* ordered Ga0.4Al0.6N (space group Imm2), Ge_{Ga} defect, 1-in-10 replacement: PBEsol substitution energy E_sub 2.21 eV